First-principles data

DFT-r2SCAN run on a-In2O3, O atom (bonded to 3 In; 3.27 Å from the defect) (the lower in shift of 2 such) at interstitial H (charge -1; as a hydroxyl; nearest metals In at 2.7 Å, In at 2.8 Å, In at 2.9 Å, In at 3.2 Å and In at 3.7 Å) (remark: not checked against measurements; a learned potential made the glass; metals trap two of the electrons, and in HSE06 such forms are almost never as stable as charge +1; without the cell's charged background, about 0.2 eV higher per unit of positive charge; with the core hole its sign may differ) finished: initial-state O 1s binding-energy shift (relative to its element's mean in the defect-free film) = -0.24 eV, initial-state O 1s binding-energy shift (relative to the same atom without the defect) = 0.01 eV
DFT-r2SCAN run on amorphous In-Zn oxide (In:Zn = 1:1), O atom (bonded to 1 In and 3 Zn; 3.73 Å from the defect) at interstitial H (charge -1; as a hydroxyl; nearest metals In at 2.6 Å, Zn at 2.6 Å, In at 2.6 Å, In at 2.9 Å and Zn at 2.9 Å) (remark: not checked against measurements; a learned potential made the glass; metals trap two of the electrons, and in HSE06 such forms are almost never as stable as charge +1; includes a lasting rearrangement of the glass; without the cell's charged background, about 0.2 eV higher per unit of positive charge; with the core hole its sign may differ) finished: initial-state O 1s binding-energy shift (relative to its element's mean in the defect-free film) = -0.08 eV, initial-state O 1s binding-energy shift (relative to the same atom without the defect) = 0.07 eV
DFT-r2SCAN run on a-InGaO (In:Ga = 1:5), O atom (bonded to 1 In and 2 Ga; 2.62 Å from the defect) at interstitial H (charge +1; as a hydroxyl; nearest metals Ga at 2.4 Å, Ga at 2.5 Å, In at 2.5 Å, Ga at 2.7 Å and Ga at 3.3 Å) (remark: not checked against measurements; a learned potential made the glass; without the cell's charged background, about 0.2 eV higher per unit of positive charge; with the core hole its sign may differ) finished: initial-state O 1s binding-energy shift (relative to its element's mean in the defect-free film) = 0.32 eV, initial-state O 1s binding-energy shift (relative to the same atom without the defect) = 0.16 eV
DFT-r2SCAN run on amorphous mixed oxide of indium, gallium and zinc in the atomic proportions 1:1:2, O atom (bonded to 1 Ga and 2 Zn; 3.52 Å from the defect) at an O vacancy (charge 0; the missing O was bonded to 1 In, 1 Ga and 2 Zn; nearest metals Ga at 1.6 Å, In at 1.6 Å, Zn at 2.7 Å, Zn at 2.9 Å and Ga at 3.1 Å) (remark: not checked against measurements; a learned potential made the glass; with the core hole its sign may differ) finished: initial-state O 1s binding-energy shift (relative to its element's mean in the defect-free film) = -0.08 eV, initial-state O 1s binding-energy shift (relative to the same atom without the defect) = 0.19 eV
DFT-r2SCAN run on amorphous In-Ga-Zn oxide (In:Ga:Zn = 4:1:1), O atom (of a hydroxyl; neighbours Ga at 2.12 Å (which has 5 O), In at 2.19 Å (6 O), In at 2.29 Å (6 O); H at 0.986 Å; 0.99 Å from the defect) at interstitial H (charge +1; as a hydroxyl; nearest metals Ga at 2.7 Å, Ga at 2.7 Å, In at 2.8 Å, In at 2.8 Å and In at 3.0 Å) (remark: not checked against measurements; a learned potential made the glass; without the cell's charged background, about 0.2 eV higher per unit of positive charge; with the core hole its sign may differ) finished: initial-state O 1s binding-energy shift (relative to its element's mean in the defect-free film) = 0.47 eV, initial-state O 1s binding-energy shift (relative to the same atom without the defect) = 0.74 eV
DFT-r2SCAN run on a-InZnO (In:Zn = 1:2), O atom (bonded to 3 In and 1 Zn; 3.93 Å from the defect) at an O vacancy (charge 0; the missing O was bonded to 4 Zn; nearest metals Zn at 1.6 Å, Zn at 1.7 Å, Zn at 1.8 Å, Zn at 2.4 Å and Zn at 3.4 Å) (remark: not checked against measurements; a learned potential made the glass; with the core hole its sign may differ) finished: initial-state O 1s binding-energy shift (relative to its element's mean in the defect-free film) = -0.07 eV, initial-state O 1s binding-energy shift (relative to the same atom without the defect) = 0.01 eV
DFT-r2SCAN run on a-InGaO (In:Ga = 1:2), O atom (bonded to 1 In and 2 Ga; 2.72 Å from the defect) at an O vacancy (charge +2; the missing O was bonded to 3 In and 1 Ga; nearest metals Ga at 2.3 Å, In at 2.3 Å, In at 2.4 Å, In at 2.7 Å and Ga at 2.9 Å) (remark: not checked against measurements; a learned potential made the glass; without the cell's charged background, about 0.2 eV higher per unit of positive charge; with the core hole its sign may differ) finished: initial-state O 1s binding-energy shift (relative to its element's mean in the defect-free film) = 0.31 eV, initial-state O 1s binding-energy shift (relative to the same atom without the defect) = 0.09 eV
DFT-r2SCAN run on a-InZnO (In:Zn = 5:1), O atom (bonded to 3 In; 2.61 Å from the defect) at interstitial H (charge +1; as a hydroxyl; nearest metals In at 2.4 Å, In at 2.6 Å, Zn at 2.8 Å, In at 2.8 Å and In at 2.8 Å) (remark: not checked against measurements; a learned potential made the glass; without the cell's charged background, about 0.2 eV higher per unit of positive charge; with the core hole its sign may differ) finished: initial-state O 1s binding-energy shift (relative to its element's mean in the defect-free film) = -0.32 eV, initial-state O 1s binding-energy shift (relative to the same atom without the defect) = 0.17 eV
DFT-r2SCAN run on amorphous In-Zn oxide (In:Zn = 1:3), O atom (bonded to 1 In and 2 Zn; 2.84 Å from the defect) at interstitial H (charge -1; as H on metal; nearest metals Zn at 1.6 Å, Zn at 2.4 Å, Zn at 2.4 Å, Zn at 2.7 Å and Zn at 3.2 Å) (remark: not checked against measurements; a learned potential made the glass; usually not the lowest form at this charge; includes a lasting rearrangement of the glass; without the cell's charged background, about 0.2 eV higher per unit of positive charge; with the core hole its sign may differ) finished: initial-state O 1s binding-energy shift (relative to its element's mean in the defect-free film) = -0.81 eV, initial-state O 1s binding-energy shift (relative to the same atom without the defect) = -0.08 eV
DFT-r2SCAN run on a-InGaZnO4 cooled at a rate of 270 × 10¹² K/s, O atom (bonded to 1 In, 1 Ga and 2 Zn; 3.09 Å from the defect) at an O vacancy holding one H (charge -1; as H on metal; the missing O was bonded to 1 In, 1 Ga and 2 Zn; nearest metals Ga at 1.7 Å, Zn at 1.9 Å, In at 2.1 Å, Zn at 2.2 Å and Zn at 3.4 Å) (remark: not checked against measurements; a learned potential made the glass; metals trap two of the electrons, and in HSE06 such forms are almost never as stable as charge +1; without the cell's charged background, about 0.2 eV higher per unit of positive charge; with the core hole its sign may differ) finished: initial-state O 1s binding-energy shift (relative to its element's mean in the defect-free film) = 0.05 eV, initial-state O 1s binding-energy shift (relative to the same atom without the defect) = 0.02 eV
DFT-r2SCAN run on amorphous In-Ga-Zn oxide (In:Ga:Zn = 3:1:1), O atom (bonded to 2 In and 2 Zn; 3.18 Å from the defect) at interstitial H (charge -1; as a hydroxyl; nearest metals Zn at 2.5 Å, Ga at 2.7 Å, In at 2.7 Å, Zn at 2.7 Å and In at 2.9 Å) (remark: not checked against measurements; a learned potential made the glass; it may ionize in a larger cell; metals trap two of the electrons, and in HSE06 such forms are almost never as stable as charge +1; without the cell's charged background, about 0.2 eV higher per unit of positive charge; with the core hole its sign may differ) finished: initial-state O 1s binding-energy shift (relative to its element's mean in the defect-free film) = -0.37 eV, initial-state O 1s binding-energy shift (relative to the same atom without the defect) = -0.09 eV
DFT-r2SCAN run on a-GaZnO (Ga:Zn = 2:1), O atom (bonded to 1 Ga and 3 Zn; 3.09 Å from the defect) at an O vacancy with one H 2.2 Å away (charge -1; as H on metal; the missing O was bonded to 2 Ga and 1 Zn; the metals nearest to the vacant site are Ga at 1.2 Å, Zn at 1.9 Å, Ga at 2.4 Å, Ga at 2.7 Å and Zn at 3.1 Å) (remark: not checked against measurements; a learned potential made the glass; metals trap two of the electrons; without the cell's charged background, about 0.2 eV higher per unit of positive charge; with the core hole its sign may differ) finished: initial-state O 1s binding-energy shift (relative to its element's mean in the defect-free film) = 0.20 eV, initial-state O 1s binding-energy shift (relative to the same atom without the defect) = -0.19 eV